Calculated properties

crystal & theory & result \\
\hline
P4mm PbTiO3(100) on I-4 Hg2GeSe4(001) & r2SCAN+rVV10 & work of separation (WoS) 0.620 J m-2; minimum distance across the interface d_min 2.25 Å; interface dipole 0.286 eV \\
hexagonal Zr(0001) deposited on trigonal Co2AlSi2(0001) & r2SCAN+rVV10 & work of separation (WoS) 4.14 J m-2; minimum distance across the interface d_min 2.63 Å; Φ(film) − Φ(substrate) -0.719 eV \\
fcc Pt(111) deposited on D022 NbGa3(101) & r2SCAN+rVV10 & work of separation (WoS) 4.30 J m-2; minimum distance across the interface d_min 2.33 Å; Φ(film) − Φ(substrate) 1.32 eV \\
trigonal Nd2O2S(01-11) deposited on tetragonal BaTiO3(100) & r2SCAN+rVV10 & work of separation (WoS) 1.75 J m-2; minimum distance across the interface d_min 1.95 Å; interface dipole -0.794 eV \\